Simulation summary

dehydrated amorphous SiO2 surface exposing strained silicon atoms and bearing 1.4 free OH groups per square nanometer, O atom (bonded to S, and to Si of the surface) of intact adsorbed MeSO3H, areal coverage of 0.69 per square nanometer by HSE06 ΔSCF on r2SCAN+rVV10 geometries (remark: its lab check passed, but had no case like this; one small patch, and a learned potential made the glass; the surface is metastable, as it has a lower form; at best metastable, as a reacted form is lower) → core-level O 1s binding energy (from the vacuum level of the adsorbate-free surface, calibrated to one measured line) 539.74 eV, core-level O 1s binding-energy shift (relative to the substrate's own line) 1.58 eV